bare Co(0001), reaction Ru(tmm)(CO)3 → Ru(tmm)(CO)2* + CO* (Ru(tmm)(CO)3 = tricarbonyl(trimethylenemethane)ruthenium) at a full inhibitor layer of 3-hexyne (bound by hexyne → C6H9* + ½ H2; 3.4 per nm²), 1.47 nm² cell, gas at 10 Pa by transition-state theory on optB88-vdW//r2SCAN+rVV10 (remark: not checked against measurements; from a constrained structure, not a true saddle; the top is only an upper limit; the top may be a constrained point on the way into the layer; with estimated vibrations) -> log10 of the net rate per site in s⁻¹ at 150 °C, for this reaction in the absence of competing ones -21.9, log10 of the net rate per site in s⁻¹ at 250 °C, for this reaction in the absence of competing ones -18.0, log10 of the net rate per site in s⁻¹ at 350 °C, for this reaction in the absence of competing ones -15.3
amorphous HfO2 bearing 6.7 fluorine atoms per square nanometer, reaction [C4H9S]* + Ru(tmm)(CO)3 → [C4H9S]Ru(tmm)(CO)2* + CO (Ru(tmm)(CO)3 = tricarbonyl(trimethylenemethane)ruthenium) at a full inhibitor layer of butanethiol (bound by BuSH + F* → C4H9S* + HF; 4.2 per nm²), supercell area of 1.19 nm² by r2SCAN+rVV10 (remark: not checked against measurements; one patch of a glass that a learned potential made; the slab has a lower form) -> ΔE_r for forming the adsorbed products from the non-interacting reactants 1.25 eV, overall reaction energy, separated reactants to separated products 1.43 eV
NH2/H-terminated Si(100)-(2×1) (one of each per dimer, all NH2 on the same side of the dimer row), reaction [C4H9S]* + HfCl4 → Cl* + [C4H9S]HfCl3 at a full inhibitor layer of butanethiol (bound by BuSH + NH2* → C4H9S* + NH3; 3.4 per nm²), 1.18 nm² slab cell, gas phase at 10 Pa by transition-state theory on optB88-vdW//r2SCAN+rVV10 (remark: not checked against measurements; the separated products may be too high; with estimated vibrations) -> k_B T² d ln k_des/dT for the gaseous product at 250 °C 1.10 eV, decadic logarithm of the rate constant for release of the gaseous product from the surface in s⁻¹ at 250 °C 8.9
hydroxylated hexagonal La2O3(0001) (10.0 OH/nm²), RuO4 adsorbed, 1.20 nm² slab cell, gas phase at 10 Pa by transition-state theory on optB88-vdW//r2SCAN+rVV10 (remark: not checked against measurements; an electron probably moves on adsorption; its electronic state is in doubt; the slab has a lower form; the surface has many forms, and lower ones may exist) -> common logarithm of the fraction of sites occupied by the intact molecule at equilibrium at 250 °C, disregarding reactions -3.6